Calculated properties

formula & symmetry & theory & DOS near EF (about ±0.4 eV) [states/eV per atom] \\
\hline
ScZrRuGa & No. 99 & DFT-r2SCAN & 0.356 \\